{"formula": "HfNb", "sg": "P4/nmm", "xc": "r2SCAN", "mean Bader charge on hafnium atoms [e]": 0.37, "mean Bader charge on niobium atoms [e]": -0.37}
{"formula": "Ba2In3Sn2", "sg": "C2/m", "xc": "r2SCAN", "C11 [GPa]": 64.7, "C12 [GPa]": 27.8, "C13 [GPa]": 21.4, "C22 [GPa]": 65.5, "C23 [GPa]": 26.1, "C33 [GPa]": 50.9}
{"formula": "BaZnSe2", "sg": "Pmc2_1", "xc": "r²SCAN+rVV10", "mh* (∥ c) [mₑ]": 0.48, "m*h,a [mₑ]": 2.6, "hole mass along the b-axis [mₑ]": 3.5}
{"formula": "CaZn2WN4", "sg": "Pmn2_1", "xc": "r2SCAN", "electron density-of-states effective mass [mₑ]": 0.90, "electron effective density of states (Nc) at 300 K [cm⁻³]": 2.1e+19, "energy separation between the two lowest conduction bands [eV]": 0.78, "effective hole mass [mₑ]": 1.5, "m*_DOS,h [mₑ]": 1.7, "effective density of states in the valence band at 300 K [cm⁻³]": 5.6e+19}